{"compound": "tetragonal silver thallium aluminum selenide AgTl4AlSe8", "space_group": "P-42m", "method": "optPBE-vdW", "ΔHf [eV atom⁻¹]": -0.3}
{"compound": "cubic rubidium lithium oxide Rb7LiO4", "space_group": "P-43m", "method": "MACE-MPA-0 (machine-learned potential)", "ΔHf [eV atom⁻¹]": -1.0}
{"compound": "Zn2Ge", "space_group": "Fm-3m", "method": "LDA", "ΔHf [eV atom⁻¹]": 0.1}
{"compound": "tetragonal intermetallic Y3Cu2Ag", "space_group": "P4/mmm", "method": "PET-MAD-S 1.6 (machine-learned potential)", "ΔHf [eV atom⁻¹]": -0.3}
{"compound": "cubic rhodium aluminum boride Rh6Al2B", "space_group": "Fm-3m", "method": "HSE06", "remark": "doubtful: it includes the strain energy of another functional's geometry", "ΔHf [eV atom⁻¹]": -0.7}
{"compound": "tetragonal lanthanum nickel phosphide La2Ni3P4", "space_group": "P-4m2", "method": "r²SCAN", "ΔHf [eV atom⁻¹]": -1.1}
{"compound": "orthorhombic intermetallic CaLaRhCo", "space_group": "Amm2", "method": "r²SCAN", "remark": "doubtful: it relaxed to a cell whose proportions differ from the given one's by over 8%", "ΔHf [eV atom⁻¹]": -0.2}
{"compound": "orthorhombic Ba2Pd2SiGe5", "space_group": "Amm2", "method": "PBEsol", "ΔHf [eV atom⁻¹]": -0.6}
{"compound": "hexagonal intermetallic HfAuAl", "space_group": "P-62m", "method": "PET-OMat-S (machine-learned potential)", "ΔHf [eV atom⁻¹]": -0.6}
{"compound": "tetragonal SrLaS2F", "space_group": "P4/nmm", "method": "r2SCAN+SOC", "ΔHf [eV atom⁻¹]": -3.0}
{"compound": "monoclinic intermetallic AgPt5", "space_group": "C2/m", "method": "HSE06", "ΔHf [eV atom⁻¹]": 0.0}
{"compound": "orthorhombic intermetallic CoCu5", "space_group": "Cmmm", "method": "r²SCAN", "ΔHf [eV atom⁻¹]": 0.1}
{"compound": "SrCaAu2", "space_group": "Fm-3m", "method": "optPBE-vdW", "ΔHf [eV atom⁻¹]": -0.8}
{"compound": "orthorhombic barium calcium cadmium antimonide BaCaCdSb2", "space_group": "Cmc21", "method": "mBEEF", "remark": "doubtful: it includes the strain energy of another functional's geometry", "ΔHf [eV atom⁻¹]": -1.0}
{"compound": "KTlInNbTe4", "space_group": "I222", "method": "PET-OMat-S (machine-learned potential)", "ΔHf [eV atom⁻¹]": -0.5}
{"compound": "rhombohedral Ge2O3", "space_group": "R-3", "method": "LDA", "remark": "doubtful: it includes the strain energy of another functional's geometry", "ΔHf [eV atom⁻¹]": -1.8}
{"compound": "orthorhombic In2B2N3As", "space_group": "Pmm2", "method": "BEEF-vdW", "ΔHf [eV atom⁻¹]": 0.2}
{"compound": "La6Zn4AlGa", "space_group": "I4/mmm", "method": "HSE06", "ΔHf [eV atom⁻¹]": -0.4}
{"compound": "monoclinic molybdenum platinum sulfide MoPt2S6", "space_group": "C2/m", "method": "PBEsol", "remark": "doubtful: it includes the strain energy of another functional's geometry", "ΔHf [eV atom⁻¹]": -0.4}
{"compound": "trigonal sodium calcium yttrium fluoride NaCaYF6", "space_group": "P3", "method": "PET-MAD-S 1.6 (machine-learned potential)", "ΔHf [eV atom⁻¹]": -4.1}
{"compound": "monoclinic indium aluminum gallium phosphide In3Al2GaP6", "space_group": "C2/m", "method": "PET-OMAD-S (machine-learned potential)", "ΔHf [eV atom⁻¹]": -0.1}
{"compound": "tetragonal intermetallic CaMg2Pt2", "space_group": "I4/mmm", "method": "LDA", "ΔHf [eV atom⁻¹]": -0.8}
{"compound": "cubic calcium zirconium chloride CaZrCl6", "space_group": "Fm-3m", "method": "PET-MAD-S 1.6 (machine-learned potential)", "ΔHf [eV atom⁻¹]": -2.3}
{"compound": "tetragonal barium calcium hafnium oxide Ba4Ca2HfO8", "space_group": "I4/mmm", "method": "PBEsol", "ΔHf [eV atom⁻¹]": -2.8}